Computed values

Formula, Space group, Theory, Result
In₃Ga₁₂Sn, P4/mmm, r²SCAN, Re(ε) at 633 nm -49; Im(ε) at 633 nm 25
Ba₂Cu(AsO₄)₂, C2/m, r²SCAN, shear modulus 21.9 GPa; elastic modulus 58.4 GPa; negative ratio of transverse to axial strain 0.33; calculated density 4.56 g/cc; bulk modulus B 56.5 GPa; elastic anisotropy (universal index) 2.0